Q: What does r2SCAN+D3(BJ) give for NbSeS (space group P-3m1, trigonal) (P-3m1 chemical order, 12% hetero-pairs)?
A: The formation energy is -1.09 eV per atom.

Task: estimate the PBEsol result for Zn2CdHgSe4 (space group I-42m).
Answer: formation energy -0.52 eV per atom

Q: What does PBEsol give for CoPdSi (space group P4/nmm, tetragonal)?
A: The formation energy is -0.61 eV per atom.

Q: What does TM give for MgAu2SiS2TeSe (space group Cc) (remark: doubtful: it includes the strain energy of another functional's geometry)?
A: The formation energy is -0.21 eV per atom.

Task: estimate the r2SCAN result for Ga6P2AsSb3 (space group P3m1).
Answer: formation energy -0.28 eV per atom

Q: What does SevenNet-l3i5 (machine-learned potential) give for CrRh4CoAl2 (space group P4/mmm, tetragonal)?
A: The formation energy is -0.56 eV per atom.

Task: estimate the r2SCAN result for ZrTiMn2Co2 (space group P-4m2, tetragonal) (remark: doubtful: it includes the strain energy of another functional's geometry).
Answer: formation energy -0.15 eV per atom

Q: What does MACE-MPA-0 (machine-learned potential) give for Ta3Ir4Co (space group P4/mmm)?
A: The formation energy is -0.40 eV per atom.

Task: estimate the HSE06 result for CdNi2Br6 (space group P-31m, trigonal) (remark: doubtful: it includes the strain energy of another functional's geometry).
Answer: formation energy -1.02 eV per atom

Task: estimate the r2SCAN result for Ba2LiAg3Al4 (space group P-4m2, tetragonal).
Answer: formation energy -0.17 eV per atom

Task: estimate the WC result for Au2Ag6Sb (space group Immm, orthorhombic) (remark: doubtful: it includes the strain energy of another functional's geometry).
Answer: formation energy 0.02 eV per atom

Task: estimate the PBEsol result for Cd2InBiO6 (space group R3, rhombohedral).
Answer: formation energy -1.20 eV per atom

Task: estimate the PET-MAD-S 1.6 (machine-learned potential) result for Mg4Zn3CdSe8 (space group C2).
Answer: formation energy -1.15 eV per atom

Q: What does HSE06 give for Li2AlH5 (space group P4/mmm) (remark: doubtful: it includes the strain energy of another functional's geometry)?
A: The formation energy is -0.12 eV per atom.

Task: estimate the PBEsol result for HfWO4 (space group I-4m2, tetragonal).
Answer: formation energy -2.55 eV per atom

Q: What does r2SCAN+rVV10 give for Cu6Si (space group R-3m, rhombohedral)?
A: The formation energy is -0.02 eV per atom.